First-principles data

tetragonal CdZn3O4 [P-4m2] / DFT-PBEsol / formation energy from the elements -1.35 eV/atom
cubic InB3N4 [P-43m] / DFT (LDA) (remark: doubtful: it includes the strain energy of another functional's geometry) / formation energy from the elements -0.55 eV/atom
tetragonal LaMo2Si2C [P4/mmm] / PET-OMAD-S (machine-learned potential) / formation energy from the elements -0.50 eV/atom
hexagonal In3V2NiSe6 [P-62m] / DFT-r2SCAN / formation energy from the elements -0.47 eV/atom
tetragonal Sr2InO3Cl [P4/nmm] / vdW-DF-C09 / formation energy from the elements -2.60 eV/atom
Ba2ZnIn [Fm-3m] / DFT (LDA) / formation energy from the elements -0.28 eV/atom
monoclinic In3GaAlSb5 [Cm] / r2SCAN+SOC / formation energy from the elements -0.24 eV/atom
triclinic Ga7N3Sb2As2 [P1] / MS2 (remark: doubtful: it includes the strain energy of another functional's geometry) / formation energy from the elements -0.11 eV/atom
RbIrS2 [P-3m1] / PET-MAD-S 1.6 (machine-learned potential) / formation energy from the elements -0.83 eV/atom
monoclinic CsTlTeSe4 [Cm] / DFT (LDA) / formation energy from the elements -0.39 eV/atom
orthorhombic Au2CdGeSe2Te2 [Fmm2] / MACE-MPA-0 (machine-learned potential) / formation energy from the elements -0.18 eV/atom
cubic PtPdAgSb [F-43m] / DFT (LDA) (remark: doubtful: it includes the strain energy of another functional's geometry) / formation energy from the elements -0.16 eV/atom
orthorhombic Nb4VGe [Amm2] / BLYP (remark: doubtful: it includes the strain energy of another functional's geometry) / formation energy from the elements -0.03 eV/atom
tetragonal Pb2MgS2Se [I4/mmm] / DFT-PBEsol / formation energy from the elements -0.77 eV/atom
tetragonal Mg2Y2HgAu3 [I4mm] / PET-MAD-S 1.6 (machine-learned potential) / formation energy from the elements -0.66 eV/atom
tetragonal Li2GaScO4 [I-4] / DFT-r2SCAN / formation energy from the elements -2.62 eV/atom
tetragonal TiMoRu3Ni3 [P4mm] / PET-OMat-S (machine-learned potential) / formation energy from the elements -0.19 eV/atom
rhombohedral perovskite BiAlO3 / TM / formation energy from the elements -2.27 eV/atom
orthorhombic K4Ga3BC4 [Imm2] / DFT-PBEsol / formation energy from the elements 0.49 eV/atom
trigonal TiCr2CN2 [P3m1] / RPA@PBEsol (remark: doubtful: it includes the strain energy of another functional's geometry) / formation energy from the elements -0.52 eV/atom
orthorhombic V5Pb [Cmmm] / DFT-HSE06 / formation energy from the elements 0.07 eV/atom
AgCuIn2Se2Te2 [C2] / DFT-PBEsol / formation energy from the elements -0.29 eV/atom
Rb2AgAlI6 [Fm-3m] / SevenNet-l3i5 (machine-learned potential) / formation energy from the elements -0.97 eV/atom
tetragonal BaZrN2 [I-42d] / DFT-HSE06 (remark: doubtful: it includes the strain energy of another functional's geometry) / formation energy from the elements -1.35 eV/atom